Calculated properties

| formula | space group | system | functional | result |
|---|---|---|---|---|
| LaMg4Si3 | P4/mmm, No. 123 | cell parameters taken from Mg4LaGa3 | r²SCAN | room-temperature resistivity 41.8 μΩ·cm |
| NbHfZrN3 | P3m1, No. 156 | -1.5% biaxial strain parallel to (0001) | HSE | volume per atom 11.1 Å3/atom |